{"formula": "HfO2", "sg": "Pca21", "case": "interstitial O, net spin 0 μB at charge +2 and 1 μB at charge +1, in a metastable form at charge +1", "xc": "HISS", "remark": "a lower electronic state was found; one charge is never the lowest (negative U); the carrier changes its orbital on the way; such barriers missed their lab check, and real ones can be far lower", "Marcus activation energy for electron capture by the defect in charge state +2 [eV]": 0.05, "classical hole trapping barrier from configuration-coordinate potential energy curves, defect charge +1 before capture [eV]": 0.01, "non-radiative hole-capture barrier by Marcus theory, starting from charge state +1 [eV]": 0.04}